Simulation summary

compound  space group  method  remark  mixing enthalpy with respect to I-4m2 CdHg₄Se₄Te and I-4m2 CdHg₄S₄Te [meV/atom]
CdHg4Se3STe  C2221  r2SCAN+D3(BJ)-ATM  doubtful: it includes the strain energy of another functional's geometry  5.619